First-principles data

[v2-sregTM] Y4SeO2 in R-3m, (11-20) in-plane biaxial strain of +1%, no out-of-plane cell relaxation: density of states within about 0.2 eV of the Fermi energy = 0.478 states/eV per atom
[r²SCAN+rVV10] W2TiMoS8 in P3m1: cell volume per atom = 18.4 Å³ per atom
[sX-LDA] chalcopyrite CuAlS2 in I-42d: computed direct band gap = 3.261 eV [lab value: band gap = 3.5 eV (chalcopyrite, direct)]
[DFT-HSE06] LaRuIrAsP in C222: density of states within about 0.2 eV of the Fermi energy = 0.296 states/eV per atom
[PET-OMat-S (machine-learned potential)] Dy2Pt5Si2 in P4/mmm: cell volume per atom = 17.4 Å³ per atom
[DFT-PBEsol] PdAs2O6 in P-31m: cell volume per atom = 10.6 Å³ per atom
[DFT-r2SCAN] Rh in Fm-3m, +2% uniaxial strain along [110], other dimensions held: density of states within about 0.2 eV of the Fermi energy = 1.312 states/eV per atom, average vF = 6.094 10⁵ m/s, strain energy per atom = 8.649 meV per atom, uniaxial stress (tension positive) = 9.534 GPa
[DFT (LDA)] Rh3Zn2Sb in P-3m1, -2.4% uniaxial strain along [11-20], other dimensions held (remark: doubtful): strain energy per atom = 7.965 meV per atom